Task: estimate the LDA + Kubo-Greenwood on PBEsol geometries result for randomly distributed substitutional Si on Co sites in cobalt disilicide in No. 225 (2.9 per 100 lattice sites, or 9% of the Co sites, atoms at rest, averaged over directions) (remark: not checked against measurements).
Answer: ρ<sub>0</sub> 24.3 μΩ-cm and residual resistivity per unit defect concentration 8.4 μΩ cm per % of sites

Task: estimate the scalar-relativistic r2SCAN result for an isolated Mg⁰–Ar⁰ atom pair (lowest electronic state found).
Answer: HOMO eigenvalue at an interatomic distance of 2.6 Å -4.26 eV, HOMO eigenvalue at an interatomic distance of 2.8 Å -4.40 eV, HOMO eigenvalue at an interatomic distance of 3 Å -4.52 eV, HOMO eigenvalue at an interatomic distance of 3.25 Å -4.63 eV, HOMO eigenvalue at an interatomic distance of 3.5 Å -4.70 eV and HOMO eigenvalue at an interatomic distance of 3.75 Å -4.75 eV

Task: estimate the DD-r2SCAN result for a Mn substitutional on Si (Mn<sub>Si</sub>) in 4H-carborundum (in its lowest form at each charge) (remark: its two charges lie on unlike sites or axes; not checked against measurements).
Answer: trap level E<sub>t</sub> − E<sub>v</sub> (0/−1) 1.80 eV, rate of change with pressure of E<sub>T</sub> − E<sub>V</sub> for the (0/-1) level 13 meV/GPa and pressure coefficient of the (0/-1) transition level relative to the conduction band, as depth below the CBM -10 meV/GPa

Task: estimate the rev-vdW-DF2 result for adsorbed MoO<sub>2</sub>(CH<sub>3</sub>)I on Mo(111) (remark: this method missed its lab check).
Answer: formation energy with Mo(s), CH<sub>4</sub>(g), HI(g), H<sub>2</sub>O(g) and H<sub>2</sub>(g) as reference species -5.04 eV

Q: What does r2SCAN+rVV10 give for a (111) superlattice of perovskite SrTiO3 and CaHfO3 (2 and 2 cation planes in turn, stress-free, space group R3) (remark: not checked against measurements)?
A: The average Hf bond length is 2.065 angstrom, the smallest nearest-neighbor distance around Hf is 2.020 angstrom, the effective coordination number of Hf is 5.9, the Δr<sub>max</sub>(Hf) from the ideal site is 0.11 angstrom and the Δr<sub>max</sub>(O) from the ideal site is 0.52 angstrom.

Q: What does r2SCAN+rVV10//rev-vdW-DF2 give for H2 adsorbed on Al/Ni-terminated NiAl(110) precovered with 8.5 Cl per nm² (0.94 nm² cell) (remark: the same calculation in rev-vdW-DF2 missed its lab check on clean surfaces)?
A: The ΔE<sub>ads</sub> (negative for stable adsorption) is -0.04 eV and the shift in adsorption energy vs. the clean surface (positive if weaker) is 0.00 eV.

Task: estimate the transition-state theory with Eckart tunneling on PW6B95-D3(BJ)//ωB97X-D3(BJ) result for the gas-phase formation of WOF<sub>3</sub>I and HF from WOF<sub>4</sub> and HI by protonolysis (remark: the same calculation in ωB97M-V missed its lab check on rates).
Answer: base-10 logarithm of the limiting high-pressure rate constant k<sub>∞</sub> in cm³ molecule⁻¹ s⁻¹ at 100 °C -21.9, base-10 logarithm of the limiting high-pressure rate constant k<sub>∞</sub> in cm³ molecule⁻¹ s⁻¹ at 200 °C -20.0, base-10 logarithm of the limiting high-pressure rate constant k<sub>∞</sub> in cm³ molecule⁻¹ s⁻¹ at 300 °C -18.8 and base-10 logarithm of the limiting high-pressure rate constant k<sub>∞</sub> in cm³ molecule⁻¹ s⁻¹ at 400 °C -17.9

Task: estimate the a collision-limit estimate on ωB97M-V//PBE0-D3(BJ) result for the gas-phase reaction Ga(guan)3 → Ga(guan)2 + guan (guan: N,N'-diisopropyl-2-dimethylamidoguanidinato) (remark: not checked against measurements).
Answer: log10(k∞,max/s⁻¹) at 200 °C -15.1, log10(k∞,max/s⁻¹) at 300 °C -8.5 and log10(k∞,max/s⁻¹) at 400 °C -3.9

Task: estimate the PBEsol result for polar o-ZrO<sub>2</sub> co-doped on the cation sublattice with Gd (6.25%) and Ta (6.25%) (stress-free, one quasi-random Zr28Gd2Ta2O64 cell, uniform polarization reversal with oxygen crossing the cation planes, through Pbcm) (remark: the same calculation in r2SCAN+rVV10 missed its lab check; real films switch at far lower fields).
Answer: forward-switching intrinsic E<sub>c</sub>, from the steepest gradient of the energy–polarization path 14.5 MV/cm and intrinsic switching field from the maximum slope of the energy path, backward 14.7 MV/cm

Task: estimate the LAK on r2SCAN geometries result for a Ga atom (bonded to 5 O; to 4 O without the defect; 3.26 Å from the defect) at an O vacancy holding one H (charge +1; as H on metal; the missing O was bonded to 2 In, 1 Ga and 1 Zn; nearest metals In at 2.0 Å, Zn at 2.2 Å, In at 2.8 Å, Ga at 3.3 Å and Ga at 3.5 Å) in melt-quenched amorphous InGaZnO<sub>4</sub> (quench rate 270 K/ps) (remark: such values missed their lab check; a learned potential made the glass; includes a lasting rearrangement of the glass).
Answer: ⁷¹Ga QCC (C_Q) -5.4 MHz

Q: What does PBEsol give for single-layer SnTe with the SnS-type structure (at +2% strain along the armchair axis with the other axis held, uniform polarization reversal at fixed lattice) (remark: not checked against measurements)?
A: The energy barrier ΔE for ferroelectric switching is 0.93 meV per 4-atom cell.

Q: What does r2SCAN+rVV10 give for Hf<sub>0.5</sub>Zr<sub>0.5</sub>O<sub>2</sub> with the monoclinic P21/c structure, Mg acceptors on 3.12% of the cation sublattice, O-site vacancies (1.56%) providing charge compensation (stress-free, one quasi-random Zr16Hf15MgO63 cell) (remark: not checked against measurements)?
A: The energy referenced to the polar Pca21 structure is -38.1 meV per formula unit.

Task: estimate the r2SCAN+rVV10 result for P6_3mc GaN ((0001) film at -1% biaxial strain).
Answer: volume per cation site 22.27 Å3, axial ratio c/a 1.653, mean dimensionless internal parameter, u 0.3742 and (σ<sub>xx</sub> + σ<sub>yy</sub>)/2 with z along the plane normal, tensile positive -4.8 GPa

Task: estimate the B2GP-PLYP-D3(BJ)//ωB97X-D3(BJ) result for the gas-phase dissociation Al(nPr)Cl2 → Al(nPr)Cl + Cl (remark: not checked against measurements).
Answer: bond strength (BDE, 0 K) 5.02 eV

Q: What does r2SCAN give for a F substitutional on O next to a Ti substitutional on Hf (F<sub>O</sub>–Ti<sub>Hf</sub>) in zircon-type hafnium(IV) silicate (charge +1, Cs symmetry)?
A: The bond length r(F–Si) in the defect centre is 1.653 angstrom and the total magnetic moment (spin contribution) is 0 μ_B.

Q: What does PBEsol ΔSCF on r2SCAN+rVV10 geometries give for a surface Hf atom (bonded to 6 O, and to Cl of the adsorbate; 3.2 Å below the adsorbate-free surface's top heavy atom) beside intact adsorbed TiCl4 on amorphous HfO<sub>2</sub> with 6.7 OH groups/nm² (coverage 0.84 per nm²) (remark: its lab check passed, but had no case like this; one small patch, and a learned potential made the glass; its calibration, in a metal, may not carry over; a bond of the surface opens; less sure for a transition metal in a compound)?
A: The Hf 4f7/2 XPS peak position on a binding-energy scale zeroed at the adsorbate-free surface's vacuum level and calibrated with one measured line is 20.87 eV.

Task: estimate the scalar-relativistic PBE0 result for an isolated Tc⁰–Pt⁰ atom pair (lowest electronic state found, relative to the separate atoms) (remark: not checked against measurements).
Answer: pair interaction energy at an interatomic distance of 0.9 Å 408.6 eV and pair interaction energy at an interatomic distance of 1 Å 245.9 eV

Task: estimate the RPBE//rev-vdW-DF2 result for the bond scission step c-[C(CH<sub>2</sub>)CHCHCHCH]* → c-[C(CH<sub>2</sub>)CCHCHCH]* + H* on the Sc/Si termination of ScSi(010) (lattice constants c < a < b) (remark: not checked against measurements).
Answer: reaction energy E<sub>rxn</sub>, non-interacting separate adsorbates 0.64 eV

Task: estimate the transition-state theory on r2SCAN+rVV10 result for the reaction O-H* + Mo(cht)(CO)3 → O-Mo(CO)3(cht·H)* (Mo(cht)(CO)3 = tricarbonyl(cycloheptatriene)molybdenum) at a full inhibitor layer of acetic acid (bound by AcOH + OH* → C2H3O2* + H2O; 3.4 per nm²) on amorphous SiO<sub>2</sub> with 4.1 OH/nm² (1.45 nm² cell, gas at 10 Pa) (remark: not checked against measurements; one patch of a glass that a learned potential made; the slab has a lower form; with estimated vibrations).
Answer: log10 of the prefactor of the reaction from the adsorbed state in s⁻¹ at 250 °C 12.6 and log10 of the rate constant from the adsorbed state in s⁻¹ at 250 °C -5.4

Q: What does r2SCAN+rVV10 give for a Pca21 Hf<sub>0.5</sub>Zr<sub>0.5</sub>O<sub>2</sub>(001) capacitor with NiO<sub>2</sub>-terminated LaNiO<sub>3</sub>(001) electrodes under short-circuit boundary conditions (8 cation planes thick, ordered alloy, cubic perovskite LaNiO3 strained to fit the film, abrupt single-domain model, polarization counted from cubic fluorite, planes counted from the interface that the polarization points away from) (remark: not checked against measurements; the electrode is strained by up to 6.2%; an electrode reconstructed)?
A: The polar cation–anion offset (out of plane, cation plane no. 2) is 0.23 angstrom, the polar cation–anion offset (out of plane, cation plane no. 3) is 0.27 angstrom, the polar cation–anion offset (out of plane, cation plane no. 4) is 0.28 angstrom, the polar cation–anion offset (out of plane, cation plane no. 5) is 0.28 angstrom, the polar cation–anion offset (out of plane, cation plane no. 6) is 0.29 angstrom and the polar cation–anion offset (out of plane, cation plane no. 7) is 0.31 angstrom.

Task: estimate the r2SCAN+rVV10 result for wurtzite AlN doped with In (8.33% of all cation sites), with the dopants filling adjacent c-planes in sequence (stress-free, Al44In4N48 cell).
Answer: longitudinal acoustic velocity along c (open circuit) 10.34 km s⁻¹

Q: What does PBEsol + dilute-defect thermodynamics with r2SCAN vibrations give for a vanadium vacancy (Vac<sub>V</sub>) in vanadium disilicide in No. 180 (remark: the same calculation in r2SCAN missed its lab check on diffusion in compounds)?
A: The log10 of the equilibrium defect concentration per lattice site at 400 °C in the stoichiometric crystal is -14.7, the base-10 logarithm of the equilibrium number of defects per lattice site at 400 °C in off-stoichiometric material with 0.2 at.% excess silicon is -2.6 and the base-10 logarithm of the equilibrium number of defects per lattice site at 400 °C in off-stoichiometric material with 0.2 at.% excess vanadium is -22.8.

Q: What does harmonic transition-state theory on r2SCAN+rVV10//rev-vdW-DF2 give for Rh(211): cyclo[C(CHCH<sub>2</sub>)CHCHCHCH]* → cyclo[C(CHCH)CHCHCHCH]* + H* (remark: the same calculation in rev-vdW-DF2 missed its lab check on barriers; the slab's lower magnetic state isn't used)?
A: The log10 of the forward rate coefficient in s⁻¹ at 200 °C is 6.3, the log10 of the forward rate coefficient in s⁻¹ at 300 °C is 7.5, the log10 of the forward rate coefficient in s⁻¹ at 400 °C is 8.3 and the log10 of the reverse rate constant in s⁻¹ at 300 °C, per site at unit coverages is 7.9.

Task: estimate the ωB97X-D3(BJ) result for gaseous PtCp(OH)⁻ (doublet, rearranged, anion of: (cyclopentadienyl)(hydroxo)platinum).
Answer: zero point energy (ZPE) 2.575 eV

Task: estimate the PBEsol ΔSCF on HSE06 geometries result for an O atom (bonded to 2 Si at 1.62 to 1.63 Å with an angle of 139°; 3.2 Å from the defect's centre; 3.5 Å into the amorphous SiO2 from the interface) at interstitial C (charge -1; spin moment 1 μB; 4.5 Å into the amorphous SiO2 from the interface) in a stack of heterostructure of SiO<sub>2</sub> on 4H-SiC with (11-20) substrate orientation (remark: atoms' shifts narrowly missed their lab check; one small model of the interface).
Answer: initial-state term of ΔE<sub>B</sub>(O 1s) relative to the same atom in the defect-free model -0.28 eV and ΔE<sub>B</sub>^final(O 1s), screening term only, vs. the same atom without the defect -0.03 eV

Task: estimate the transition-state theory on CCSD(T)//PBE0-D3(BJ) result for the gas-phase reaction SiH3(NiPr2) + H2O → SiH2(NiPr2)(OH) + H2 (remark: not checked against measurements; the barrier from the reactants' complex may be much higher).
Answer: log10 of the rate per molecule in s⁻¹ at a co-reactant partial pressure of 100 Pa and 200 °C -14.0, log10 of the rate per molecule in s⁻¹ at a co-reactant partial pressure of 100 Pa and 300 °C -11.3 and log10 of the rate per molecule in s⁻¹ at a co-reactant partial pressure of 100 Pa and 400 °C -9.4

Q: What does ωB97M-V//r2SCAN+rVV10 give for the etch reaction ScF3(s) + H(Me2amd)(g) → ScF2(Me2amd)(g) + HF(g) (Me2amd = N,N'-dimethylacetamidinate) of ScF<sub>3</sub> in its bulk form in Pm-3m (remark: only r2SCAN+rVV10 has a lab check's verdict)?
A: The total reaction energy per atom removed is 3.68 eV.

Task: estimate the ωB97M(2)//PBE0-D3(BJ) result for the gas-phase reaction ZrBr4 → ZrBr3 + Br (remark: not checked against measurements).
Answer: 298 K enthalpy of reaction 406.5 kJ mol⁻¹

Task: estimate the transition-state theory on RPBE with PBEsol's prefactor result for an isolated Ru adatom on one Co layer pseudomorphic with Cu(100) (remark: not checked against measurements; the adatom is metastable, as it's lower once it enters or rearranges the surface; the added element's arrangement is assumed).
Answer: single-path hopping rate in the most favourable direction at 25 °C 2.2 s⁻¹, single-path hopping rate in the most favourable direction at 100 °C 580 s⁻¹, single-path hopping rate in the most favourable direction at 250 °C 340000 s⁻¹ and single-path hopping rate in the most favourable direction at 400 °C 1.2e+07 s⁻¹

Q: What does DD-PBE0 give for O-site N in amorphous In-Zn mixed oxide ([In]:[Zn] = 1:5) (mean over sites) (remark: a learned potential made the glass; not checked against measurements, and a related check on crystals missed; the sites that gave a value needn't be typical)?
A: The energy change on filling the oxygen vacancy from ½N<sub>2</sub> (charge 0 before and -1 after, Fermi level at the conduction band edge, negative if favourable) is 0.32 eV and the energy change on filling the oxygen vacancy from ½N<sub>2</sub> (charge +2 before and -1 after, Fermi level at the conduction band edge, negative if favourable) is 0.02 eV.

Q: What does PBEsol give for a free-standing 0.58 nm diameter [0001] nanowire of Co in P63/mmc (10 atoms per repeat)?
A: The mean bond-length relaxation (d<sub>relaxed</sub> − d<sub>ideal</sub>)/d<sub>ideal</sub> from the ideal cut is -2.8 % and the maximum internuclear distance across the wire is 4.9 angstrom.

Task: estimate the ωB97M-V//ωB97X-D3(BJ) result for the gas-phase dissociation CuCp(SMe2) → Cu(SMe2) + Cp (remark: not checked against measurements).
Answer: bond strength (BDE, 0 K) 3.43 eV